Task: estimate the DFT (LDA) result for the point defect B_Si (next to 4 Si) in ordered Ge0.25Si0.75 (space group P-4m2, tetragonal) (1 out of 24) (remark: doubtful: it includes the strain energy of another functional's geometry).
Answer: substitution energy 0.56 eV

Task: estimate the DFT-PBEsol result for the point defect Al_Si in zinc-blende Si0.5Ge0.5 (1 out of 16).
Answer: substitution energy 0.34 eV

Q: What does MACE-MPA-0 (machine-learned potential) give for Ag substituting for Pd (site 2 of 3) in Y3Pd4 (space group R-3) (1 in 16)?
A: The substitution energy is 0.98 eV.

Task: estimate the SevenNet-l3i5+D3(BJ) (machine-learned potential) result for the point defect Ge_P (site 3 of 3) in In3Al4P3As4 (space group R3m, rhombohedral) (1 out of 12).
Answer: substitution energy 1.12 eV

Q: What does DFT-PBE give for the point defect Ge_P (next to 3 Al and 1 In) in CuPt-ordered In0.5Al0.5P (1 out of 14) (remark: doubtful: it includes the strain energy of another functional's geometry)?
A: The substitution energy is 1.92 eV.

Task: estimate the MACE-MPA-0 (machine-learned potential) result for the point defect B_C in Nb2CSn MAX phase (1 out of 8).
Answer: substitution energy -0.03 eV

Task: estimate the DFT-PBE result for the point defect S_O (3-fold site) in ZrO2 (space group Pca2_1, orthorhombic) (1 out of 16) (remark: doubtful: it includes the strain energy of another functional's geometry).
Answer: substitution energy 4.57 eV

Task: estimate the DFT-r2SCAN result for Se substituting for S in NiS (space group P-3m1) (1 in 18) (remark: doubtful: it includes the strain energy of another functional's geometry).
Answer: substitution energy 0.29 eV

Task: estimate the DFT-r2SCAN result for the point defect Si_N (site 6 of 6) in ordered Ga0.5Al0.5N (space group P3m1, trigonal) (1 out of 24).
Answer: substitution energy 6.92 eV

Q: What does DFT (LDA) give for the point defect Al_Ge in half-Heusler TiPtGe (space group F-43m, cubic) (1 out of 8) (remark: doubtful: it includes the strain energy of another functional's geometry)?
A: The substitution energy is 0.43 eV.

Q: What does vdW-DF2 give for P substituting for O (next to 4 Mg and 2 Zn) in Mg5ZnO6 (space group C2/m) (1 in 12) (remark: doubtful: it includes the strain energy of another functional's geometry)?
A: The substitution energy is 8.27 eV.

Q: What does PET-OMat-S+D3(BJ) (machine-learned potential) give for the point defect Sb_Te in ordered MoS1.5Te0.5 (space group P3m1, trigonal) (1 out of 4)?
A: The substitution energy is 0.51 eV.

Q: What does MACE-MPA-0 (machine-learned potential) give for the point defect Zn_Fe in FeCoSi4 (space group R-3m, rhombohedral) (1 out of 4)?
A: The substitution energy is 2.20 eV.

Q: What does DFT-PBEsol give for the point defect Nb_Mo in γ-MoC (1 out of 18)?
A: The substitution energy is 0.00 eV.

Q: What does rev-vdW-DF2 give for Ga substituting for Pb (next to 2 Se and 4 Te) in Pb2Sn4Se3Te3 (space group P2/m) (1 in 4)?
A: The substitution energy is 0.50 eV.

Task: estimate the r²SCAN+D4+SOC result for Cu substituting for Hg in HgTe (space group F-43m) (1 in 16) (remark: doubtful: it includes the strain energy of another functional's geometry).
Answer: substitution energy 0.36 eV

Q: What does PBEsol+D3 give for the point defect Cu_Cd in CdZn2S3 (space group P3m1, trigonal) (1 out of 4) (remark: doubtful: it includes the strain energy of another functional's geometry)?
A: The substitution energy is 1.05 eV.

Task: estimate the DFT-PBEsol result for the point defect Cl_Se in YSe (space group I4/mmm, tetragonal) (1-in-16 doping, with -2.4% equibiaxial strain parallel to (001)).
Answer: substitution energy 1.06 eV

Q: What does SevenNet-0 (machine-learned potential) give for the point defect Cu_Au in purple plague (AuAl2) (1 out of 16)?
A: The substitution energy is 0.78 eV.

Task: estimate the DFT-r2SCAN result for the point defect O_C (site 1 of 2) in Ta6C2N (space group P312, trigonal) (1 out of 6).
Answer: substitution energy -1.65 eV

Q: What does PET-MAD-S 1.6 (machine-learned potential) give for the point defect Al_Hg (next to 3 S and 1 Se) in ordered Cd0.5Hg0.5S0.75Se0.25 (space group R3m, rhombohedral) (1 out of 8)?
A: The substitution energy is -1.99 eV.

Q: What does DFT (LDA) give for the point defect Pt_Co in Nb2MnCoSb2 (space group R3m, rhombohedral) (1 out of 4) (remark: doubtful: it includes the strain energy of another functional's geometry)?
A: The substitution energy is 0.41 eV.

Q: What does DFT-PBEsol give for the point defect Cu_Pt in alpha-Pt2Si (1 out of 16)?
A: The substitution energy is 1.20 eV.

Task: estimate the PBE+D3(BJ) result for the point defect Sb_Se in NbWS2Se2 (space group P-6m2, hexagonal) (1 out of 8).
Answer: substitution energy 1.96 eV